Computed values

formula & case & method & remark & ¹¹⁵In quadrupolar coupling constant C_Q [MHz] & η (EFG) \\
\hline
a-InGaZnO₄ (cooling rate 270 K/ps) & In atom (bonded to 5 O; 3.65 Å from the defect) at interstitial H (charge -1; as a hydroxyl; nearest metals Ga at 2.5 Å, Zn at 2.6 Å, Ga at 2.6 Å, In at 2.8 Å and Ga at 3.0 Å) & DFT (r2SCAN) & such values missed their lab check, which had only other elements; a learned potential made the glass; metals trap two of the electrons, and in HSE06 such forms are almost never as stable as charge +1; includes a lasting rearrangement of the glass & 172 & 0.84 \\